* low-density a-InGaZnO₄ (ρ = 5.53 g/cm³), O atom (bonded to 1 In, 1 Ga and 1 Zn at 1.82 to 2.15 Å), defect-free, quenched sample 1: LAK on r²SCAN geometries (remark: such values missed their lab check; a learned potential made the glass) ¹⁷O quadrupole coupling constant (C_Q) 4.66 MHz